Simulation summary

crystal	space group	theory	result
Cs4Pu3O11	C2/m	r²SCAN	maximum local magnetic moment 1.80 Bohr magnetons
InGaSe3	R3m	r2SCAN+rVV10	cell volume per atom 25.2 Å3/atom